Calculated properties

r²SCAN gives an O atom (bonded to 1 In, 1 Ga and 1 Zn; 2.77 Å from the defect) at interstitial H (charge -1; as H on metal; nearest metals In at 1.8 Å, Zn at 2.0 Å, Ga at 2.9 Å, Ga at 3.0 Å and Ga at 3.2 Å) in InGaZnO₄ with an amorphous structure (remark: such values missed their lab check; a learned potential made the glass; usually not the lowest form at this charge; includes a lasting rearrangement of the glass) a ¹⁷O quadrupolar coupling constant C_Q of 4.95 MHz and a quadrupole asymmetry parameter η of 0.28.
RPBE//r²SCAN+rVV10 gives the reaction O-SiMe2(NMe2)* + MeOH → O-SiMe2(OMe)* + HNMe2 (co-reactant's ligand exchange; following O-H* + SiMe2(NMe2)2 → O-SiMe2(NMe2)* + HNMe2; the grafted Si is bonded to one O of the surface) on α-cristobalite SiO₂(101) with single silanols (one OH per surface Si) at 4.9 per nm² (1.63 nm² surface cell) (remark: not checked against measurements; includes a rearrangement after desorption; the by-product is still bonded) a ΔE_des of the gaseous product of -1.59 eV.